{"compound": "Mn2Fe2PdNi3", "space_group": "C2/m, No. 12", "method": "SOGGA", "electronic DOS in a window of about ±0.4 eV centered on the Fermi energy [states/eV per atom]": 0.970, "highest spin moment of any atom [Bohr magnetons]": 3.061}
{"compound": "Cu3IrIn8", "space_group": "Pm-3m, No. 221", "system": "under 4.5 GPa", "method": "DFT-PBEsol", "remark": "doubtful", "electronic DOS in a window of about ±0.4 eV centered on the Fermi energy [states/eV per atom]": 0.400}
{"compound": "ZrScZn4", "space_group": "P63mc, No. 186", "system": "lattice parameters set to ScAgZn4 values", "method": "DFT-r2SCAN", "electronic DOS in a window of about ±0.4 eV centered on the Fermi energy [states/eV per atom]": 0.866, "modulus of rigidity (Hill average) [GPa]": 65.66, "isotropic Young's modulus in the Voigt–Reuss–Hill (VRH) scheme [GPa]": 167.3, "stiffness matrix element C11 [GPa]": 222.3, "stiffness matrix element C12 [GPa]": 93.05, "stiffness matrix element C13 [GPa]": 76.12}
{"compound": "ordered In0.5Ga0.5As", "space_group": "P4/mmm, No. 123", "method": "DFT-HSE06", "electronic DOS in a window of about ±0.4 eV centered on the Fermi energy [states/eV per atom]": 0.459}
{"compound": "AgSbO", "space_group": "Pnma, No. 62", "method": "LAK", "electronic DOS in a window of about ±0.4 eV centered on the Fermi energy [states/eV per atom]": 0.126}
{"compound": "WNb3S7Te", "space_group": "Pm, No. 6", "system": "-1.2% isotropic strain within the (001) plane", "method": "vdW-DF-C09", "electronic DOS in a window of about ±0.4 eV centered on the Fermi energy [states/eV per atom]": 0.619}
{"compound": "NbPt4Se8Te2", "space_group": "P3m1, No. 156", "system": "under 1 GPa", "method": "rVV10", "electronic DOS in a window of about ±0.4 eV centered on the Fermi energy [states/eV per atom]": 0.395}
{"compound": "TaGe2", "space_group": "Pnma", "system": "on the lattice of MoGe2", "method": "SOGGA", "electronic DOS in a window of about ±0.4 eV centered on the Fermi energy [states/eV per atom]": 0.463}
{"compound": "Ga4Al2N5Sb", "space_group": "Cm, No. 8", "method": "DFT-r2SCAN", "remark": "doubtful", "electronic DOS in a window of about ±0.4 eV centered on the Fermi energy [states/eV per atom]": 0.162}
{"compound": "MoV3S4Se4", "space_group": "P3m1, No. 156", "method": "r2SCAN+rVV10", "electronic DOS in a window of about ±0.4 eV centered on the Fermi energy [states/eV per atom]": 0.585, "spin polarization ratio near the Fermi energy [%]": 52.79, "highest spin moment of any atom [Bohr magnetons]": 1.262}
{"compound": "Sc7BiO4Se8", "space_group": "I4mm, No. 107", "method": "DFT-PBEsol", "remark": "doubtful: the average over energy may be far from the value at the Fermi level itself, and can even change the other way", "electronic DOS in a window of about ±0.4 eV centered on the Fermi energy [states/eV per atom]": 0.211}
{"compound": "Lu2AsTe", "space_group": "P63/mmc, No. 194", "method": "HISS+SOC", "electronic DOS in a window of about ±0.4 eV centered on the Fermi energy [states/eV per atom]": 0.331}